{"formula": "(2×2)-O_hcp/Ru(0001) at θ_O = 0.25", "case": "Br atom (in Br3Ti; bonded to Ti, and to 3 Ru of the surface) of reacted TiBr4 (split into Br3Ti (on O and Ru) and Br (on Ru)), adsorption density 0.99 nm⁻²", "xc": "RPBE ΔSCF on r2SCAN+rVV10 geometries", "remark": "not checked against measurements; other products may be lower", "BE(Br 3d5/2) + Φ(adsorbate-free surface) − BE(Br 3d5/2, Br bonded to Ti in TiBr4 gas) [eV]": -1.44}
{"formula": "hydroxylated monoclinic HfO2(-111), with 2.3 terminal OH and 2.3 bridging OH per nm²", "case": "Br atom (in Br2HHfO; bonded to Hf) of the adsorbed product of the step O-HfBr3* + H2O → O-HfBr2(OH)* + HBr (earlier: HfBr4 binds at O-H and loses Br as HBr), coverage 0.76 per nm²", "xc": "r2SCAN ΔSCF on r2SCAN+rVV10 geometries", "remark": "not checked against measurements; the product may have lower forms", "Br 3d5/2 XPS chemical shift referenced to the Br atom bonded to Hf in the free HfBr4 molecule [eV]": -2.12, "Br 3d5/2 binding-energy shift excluding final-state relaxation, relative to Br bound to Hf in gaseous HfBr4 [eV]": -1.33, "final-state relaxation contribution to the Br 3d5/2 chemical shift from bromine bonded to hafnium in the free HfBr4 molecule [eV]": -0.79}
{"formula": "bare CoSi2(111), ending in a Si-Co-Si trilayer", "case": "Br atom (in Br2Si; bonded to Si; one of 2 alike) of reacted SiBr4 (split into Br2Si (on Co and Si) and 2 × Br (on Co and Si)), coverage 0.91 per nm²", "xc": "r2SCAN ΔSCF on r2SCAN+rVV10 geometries", "remark": "not checked against measurements; other products may be lower", "BE(Br 3d5/2) + Φ(adsorbate-free surface) − BE(Br 3d5/2, Br bonded to Si in SiBr4 gas) [eV]": -2.39, "Br 3d5/2 BE shift, initial-state part (adsorbate-free surface WF added, reference: Br bonded to Si in gas-phase SiBr4) [eV]": 0.00, "Br 3d5/2 BE shift due to final-state effects, referenced to Br bound to Si in SiBr4 vapor (WF of the adsorbate-free surface added to the BE) [eV]": -2.39}
{"formula": "hydroxylated β-Ga2O3(010) surface with 5.8 terminal and 5.8 bridging OH groups per nm²", "case": "Br atom (bonded to Ga of the surface; accepting 3 H bonds from O) of reacted HBr (split into Br (on Ga) and H (on O)), adsorption density 0.73 nm⁻²", "xc": "PBEsol ΔSCF on r2SCAN+rVV10 geometries", "remark": "not checked against measurements; other products may be lower", "Br 3d5/2 XPS chemical shift referenced to the Br atom bonded to H in the free HBr molecule [eV]": -3.64}
{"formula": "monoclinic ZrO2(-111) hydroxylated to 4.5 bridged OH groups/nm²", "case": "Br atom (bonded to H, and to Zr of the surface) of intact adsorbed HBr, adsorption density 0.75 nm⁻²", "xc": "PBEsol ΔSCF on r2SCAN+rVV10 geometries", "remark": "not checked against measurements; at best metastable, as a reacted form is lower", "Br 3d5/2 XPS chemical shift referenced to the Br atom bonded to H in the free HBr molecule [eV]": -1.07}
{"formula": "0.25 ML O(fcc)/Ir(111)-(2×2)", "case": "Br atom (bonded to Ir of the surface) of adsorbed atomic Br, adsorption density 0.98 nm⁻²", "xc": "RPBE ΔSCF on r2SCAN+rVV10 geometries", "remark": "not checked against measurements", "BE(Br 3d5/2) + Φ(adsorbate-free surface) − BE(Br 3d5/2, Br bonded to H in HBr gas) [eV]": -4.37}